Zr-Ti-Ta-Co compound ZrTiTa2Co2 (Cmme, no. 67), 2 + 2 superlattice by DFT-r2SCAN => ρ_calc 10.88 g cm⁻³, mean nearest-neighbour distance 2.576 angstrom, unit cell dimension a 5.110 angstrom, unit-cell edge length b 8.536 angstrom, c-axis lattice parameter 17.32 angstrom, Zr–neighbour distance averaged over the 15 closest atoms 3.039 angstrom
tungsten tetraboride (WB4) (Immm, no. 71) by DFT-r2SCAN => ρ_calc 8.821 g cm⁻³, mean nearest-neighbour distance 1.872 angstrom, unit cell dimension a 2.976 angstrom, unit-cell edge length b 4.973 angstrom, c-axis lattice parameter 5.776 angstrom, W–neighbour distance averaged over the 12 closest atoms 2.283 angstrom [lab value: WB4 (P63/mmc): density 10.158 g/cm³]